DFT results

1. RuPt$_{5}$ (101) surface (space group #123), slab thickness = 8.0 Å: PBEsol near-Fermi-level density of states (DOS, window half-width ≈ 0.2 eV) 1.510 states/eV per atom